| Formula | Symmetry | Case | Functional | Remark | Integrated p spin density inside the atomic PAW sphere [electrons] |
|---|---|---|---|---|---|
| InGaZnO4 | P2/m, #10 | complex formed by substitutional Hf on the In site and a vacancy on the Ga sublattice, Ga and Zn ordered in rows, charge -1, spin 1/2, on the In site with 6 O at a mean 2.19 Å, about C1 symmetry, nucleus: O with 2 Ga at 1.89 to 1.91 Å and 1 Zn at 2.00 Å, 2.59 Å from the atom with the most spin | HSE | - | 0.032 |
| monoclinic HfO2 | P21/c, #14 | substitutional Ni on the Hf site, charge +2, spin 1, about C1 symmetry, nucleus: O with 3 Hf at 2.06 to 2.12 Å, 4.67 Å from the atom with the most spin | HSE | a lower, rearranged state exists | 0.079 |
| hexagonal GeO2 | - | complex formed by a vacancy on the O sublattice and a vacancy on the O sublattice, charge +1, spin 1/2, about C1 symmetry, nucleus: O with 2 Ge at 1.73 to 1.78 Å, 1.78 Å from the atom with the most spin, the lower in isotropic coupling's size of 2 such | HSE | this charge is never the stable one | 0.070 |
| wurtzite AlN | P63mc | interstitial O, charge -1, spin 1/2, about Cs symmetry, nucleus: O with 3 Al at 1.73 to 1.96 Å, part of the defect, 2.03 Å from the atom with the most spin | HSE | this charge is never the stable one | 0.202 |
| alpha-quartz SiO2 | - | substitutional Ir on the Si site, charge -3, spin 1, about C1 symmetry, nucleus: O with 1 Si at 1.56 Å and 1 Ir at 2.18 Å, 2.18 Å from the atom with the most spin | HSE | the ground state is unsure | 0.114 |
| rutile TiO2 | P42/mnm | Cu on Ti's site, charge 0, spin 3/2, about C1 symmetry, nucleus: O with 1 Cu at 1.97 Å and 2 Ti at 2.14 to 2.17 Å, 1.97 Å from the atom with the most spin | HSE | a lower, rearranged state exists | 0.840 |
| sapphire (Al2O3) | - | substitutional Fe on the Al site, charge +2, spin 3/2, about C3 symmetry, nucleus: O with 1 Fe at 1.80 Å and 3 Al at 1.93 to 2.13 Å, 1.8 Å from the atom with the most spin, mean of 3 alike | HSE | - | 0.061 |
| sinoite (Si2N2O) | - | substitutional Sn on the Si site, charge -1, spin 1/2, about C1 symmetry, nucleus: N with 2 Si at 1.68 to 1.69 Å and 1 Sn at 2.11 Å, 2.11 Å from the atom with the most spin | HSE | this charge is never the stable one | 0.006 |
| HfZrO4 | Pc | vacancy of O, polar orthorhombic phase, Hf and Zr in alternate (001) planes, charge -1, spin 1/2, on the O site with 2 Hf and 2 Zr at a mean 2.19 Å, about C1 symmetry, nucleus: O with 2 Zr at 2.01 to 2.22 Å and 1 Hf at 2.08 Å, 2.22 Å from the atom with the most spin | HSE | - | 0.012 |
| beta-Si3N4 | - | substitutional Au on the Si site, charge -2, spin 1/2, about C1 symmetry, nucleus: N with 2 Si at 1.65 Å and 1 Au at 2.06 Å, 2.06 Å from the atom with the most spin | HSE | - | 0.040 |
| rutile SnO2 | P42/mnm | F on O's site next to a vacancy of Sn, charge -2, spin 1/2, about C1 symmetry, nucleus: O with 3 Sn at 2.07 to 2.08 Å, 2.63 Å from the atom with the most spin | HSE | - | 0.056 |
| beta-Ga2O3 | C2/m, #12 | substitutional N on the O site, charge 0, spin 1/2, on the O site with 3 Ga at a mean 1.87 Å, about Cs symmetry, nucleus: O with 3 Ga at 1.85 to 1.96 Å, 2.68 Å from the atom with the most spin | HSE | - | 0.043 |